{"compound": "CdCu₂SiSe₄", "space_group": "Pmn2₁", "system": "Sn at the Se position (site 2 of 3), 1/16 substitution", "method": "DD-RSH-CAM", "computed widest gap near the Fermi level [eV]": 0.949, "computed gap between filled and empty levels [eV]": 0.949}
{"compound": "(101̄0) Sc₂MgN surface", "space_group": "P6₃/mmc", "system": "8.3 Å thick film", "method": "DFT-PBEsol", "density of states within about 0.2 eV of the Fermi level [states/eV per atom]": 0.945}
{"compound": "V₂OH₂F₂", "space_group": "C2/c", "method": "DFT-PBEsol", "volume [Å³ per atom]": 10.7}
{"compound": "Ga₆PAs₂Sb₃", "space_group": "P1", "system": "Sn at the Sb position (site 3 of 3), 1/6 substitution", "method": "MS1", "remark": "doubtful: it includes the strain energy of another functional's geometry", "substitution energy [eV]": 0.59}
{"compound": "AlCoMo₃Nb₃", "space_group": "R3", "system": "neutral Nb vacancy defect, supercell size: 32 atoms, reference: pure elements", "method": "DFT-r2SCAN", "formation energy [eV]": 3.34}
{"compound": "Rh₄Fe", "space_group": "I4/mmm", "system": "Os at the Fe position, 1/5 substitution", "method": "PET-OMat-S (machine-learned potential)", "remark": "not the ground state", "substitution energy [eV]": 0.20}
{"compound": "Co₄BC", "space_group": "Fdd2", "method": "r²SCAN+rVV10", "density of states within about 0.4 eV of the Fermi level [states/eV per atom]": 0.980}
{"compound": "Pb₂SrC₃O₉", "space_group": "C2", "method": "DFT-PBEsol", "remark": "doubtful: the cell and its end members may not have kept one structure", "energy of mixing from PbCO3 and SrCO3 in the R32 structure [meV/atom]": -3.096}